Calculated properties

crystal; case; method; remark; quadrupole coupling C_Q of ¹⁷O [MHz]
a-InGaZnO4 (cooling rate 270 K/ps); "O atom (bonded to 2 In and 1 Ga; 3.10 Å from the defect) at an O vacancy (charge 0; the missing O was bonded to 1 In, 1 Ga and 2 Zn; nearest metals Zn at 1.7 Å, Zn at 1.7 Å, Ga at 1.7 Å, In at 2.4 Å and In at 3.4 Å)"; LAK on r²SCAN geometries; "such values missed their lab check; a learned potential made the glass; includes a lasting rearrangement of the glass"; 4.42